DFT results

Calculations on a neutral Si vacancy in Ge3SiC4 (space group P-6m2) (32-atom cell, from the pure elements) with MACE-MPA-0+D3(BJ) (machine-learned potential) yield a defect formation energy of 6.1 eV.